We ran PBEsol on HSE06 geometries on a defect pair of iron replacing gallium and the hydrogen interstitial (Fe_Ga–H_i) in wurtzite gallium mononitride (P63mc, no. 186) (charge 0, spin 2, about Cs symmetry, nucleus: Ga with 4 N at 1.92 to 1.96 Å, 3.25 Å from the atom with the most spin, mean of 2 alike) (remark: the isotropic part lacks core polarization) and found that its gallium-69 contact hyperfine constant is 21.0 MHz and its ⁶⁹Ga anisotropic hyperfine parameter b (A∥ = a + 2b) is 1.48 MHz.